LAK + Boltzmann transport with a constant mean free path gives TaFeP [Pnma] (r2SCAN structure, axes b < a < c) (remark: the same calculation in r2SCAN missed its lab check) an apparent carrier density 1/(e·abs(⟨R_H⟩)) at 295 K of 2.63 ×10²² cm⁻³ and a ratio of Hall mobility to mean free path (in nm) at 295 K of 0.629 cm2/V·s.

LAK + Boltzmann transport with a constant mean free path gives half-Heusler MgNiSb [F-43m] (r2SCAN-relaxed structure) (remark: the same calculation in r2SCAN missed its lab check) an apparent carrier density 1/(e·abs(⟨R_H⟩)) at 295 K of 2.78 ×10²² cm⁻³ and a ratio of Hall mobility to mean free path (in nm) at 295 K of 2.13 cm2/V·s.

LAK + Boltzmann transport with a constant mean free path gives cubic Ga1 Nb4 S8 [F-43m] (r2SCAN-relaxed structure) (remark: the same calculation in r2SCAN missed its lab check) an apparent carrier density 1/(e·abs(⟨R_H⟩)) at 295 K of 0.686 ×10²² cm⁻³ and a ratio of Hall mobility to mean free path (in nm) at 295 K of 2.06 cm2/V·s.

HSE06 + Boltzmann transport with a constant mean free path predicts that tetragonal H5 La2 [I41/amd] (r2SCAN-relaxed structure) (remark: the same calculation in r2SCAN missed its lab check; the mean Hall coefficient's sign depends on the scattering that is assumed) has an apparent carrier density 1/(e·abs(⟨R_H⟩)) at 295 K of 2.04 ×10²² cm⁻³ and a ratio of Hall mobility to mean free path (in nm) at 295 K of 0.677 cm2/V·s.